DFT results

formula, space group, functional, result
In₅RhCe, No. 123, r²SCAN, nearest-neighbour bond length d(Rh–In) 2.76 angstrom; NN In–In separation 2.94 angstrom; nearest-neighbour bond length d(Ce–In) 3.28 angstrom
Pt₂HoSi₂, No. 129, r²SCAN, nearest-neighbour bond length d(Pt–Si) 2.37 angstrom; nearest-neighbour bond length d(Ho–Si) 3.16 angstrom
InPt₄Nd, No. 216, r²SCAN, NN Pt–Pt separation 2.69 angstrom; nearest-neighbour bond length d(Nd–Pt) 3.17 angstrom; nearest-neighbour bond length d(Pt–In) 3.17 angstrom
Zn₃CuPt₄, No. 139, r²SCAN, nearest-neighbour bond length d(Pt–Cu) 2.65 angstrom; nearest-neighbour bond length d(Pt–Zn) 2.65 angstrom
CuRh₂Sb, No. 225, r²SCAN, nearest-neighbour bond length d(Rh–Cu) 2.67 angstrom; nearest-neighbour bond length d(Rh–Sb) 2.67 angstrom
Rb₆Ge₂O₇, No. 14, r²SCAN, nearest-neighbour bond length d(Ge–O) 1.75 angstrom; nearest-neighbour bond length d(Rb–O) 2.77 angstrom
Al₂Mo₂Hf, No. 127, r²SCAN, NN Al–Al separation 2.45 angstrom; nearest-neighbour bond length d(Mo–Al) 2.61 angstrom; nearest-neighbour bond length d(Hf–Al) 2.74 angstrom
Ba4Si3Br2, P21/c, r2SCAN+rVV10, NN Si–Si separation 2.39 angstrom; nearest-neighbour bond length d(Ba–Si) 3.23 angstrom; nearest-neighbour bond length d(Ba–Br) 3.26 angstrom
K₃TlSe₂O₈, No. 164, r²SCAN, nearest-neighbour bond length d(Se–O) 1.63 angstrom; nearest-neighbour bond length d(K–O) 2.51 angstrom; nearest-neighbour bond length d(Tl–O) 2.69 angstrom
KHf2N3, Cmcm, r²SCAN, nearest-neighbour bond length d(Hf–N) 1.98 angstrom; nearest-neighbour bond length d(K–N) 2.55 angstrom
Pu2SbTe, P4/mmm, r2SCAN+rVV10, nearest-neighbour bond length d(Pu–Sb) 3.15 angstrom; nearest-neighbour bond length d(Pu–Te) 3.15 angstrom
Mn₃Na₂Br₆Cl₂, No. 166, r2SCAN+U+rVV10, nearest-neighbour bond length d(Mn–Cl) 2.59 angstrom; nearest-neighbour bond length d(Mn–Br) 2.69 angstrom; nearest-neighbour bond length d(Na–Br) 2.93 angstrom
Li2MgPt2Si2, R-3m, r²SCAN, nearest-neighbour bond length d(Pt–Si) 2.42 angstrom; nearest-neighbour bond length d(Li–Pt) 2.70 angstrom; nearest-neighbour bond length d(Mg–Pt) 2.79 angstrom
Pt₉Sc₂Y, No. 123, r²SCAN, NN Pt–Pt separation 2.80 angstrom; nearest-neighbour bond length d(Sc–Pt) 2.80 angstrom; nearest-neighbour bond length d(Y–Pt) 2.84 angstrom
Cr4RuPd, F-43m, r²SCAN, NN Cr–Cr separation 2.32 angstrom; nearest-neighbour bond length d(Cr–Pd) 2.76 angstrom; nearest-neighbour bond length d(Cr–Ru) 2.76 angstrom
Bi₂FeCe₄, No. 139, r2SCAN+rVV10, nearest-neighbour bond length d(Ce–Fe) 2.39 angstrom; nearest-neighbour bond length d(Ce–Bi) 3.36 angstrom